DFT results

Q: What does DFT-r2SCAN give for the (221) surface of Zr3Al2N (P4132)?
A: The surface energy σ is 1.8 J m-2.

Q: What does DFT-r2SCAN give for the (01-12) surface plane of La-Mg-Ni compound La2MgNi9 (R3m)?
A: The surface energy σ is 1.6 J m-2.

Task: estimate the DFT-r2SCAN result for the (10-11) surface of OsB (P-6m2).
Answer: surface energy σ 3.4 J m-2

Q: What does DFT-r2SCAN give for the (101) surface plane of SrPb2O3 (strontium lead oxide) (Pnma)?
A: The surface energy σ is 0.4 J m-2.

Task: estimate the DFT-r2SCAN result for Ag2CdGeSe4(001) surface (I-4) (remark: may be polar).
Answer: surface energy σ 0.5 J m-2

Q: What does DFT-PBEsol give for the (210) surface plane of Ba-Ru-Ga compound BaRuGa3 (Pm-3m)?
A: The surface energy σ is 1.2 J m-2.

Q: What does r2SCAN+rVV10 give for Sr2Ca2As2O(001) surface (I4/mmm)?
A: The surface energy σ is 0.6 J m-2.

Q: What does DFT-r2SCAN give for the (100) surface plane of Mg2CdZn2S5 (magnesium cadmium zinc sulfide) (I-4m2)?
A: The surface energy σ is 0.6 J m-2.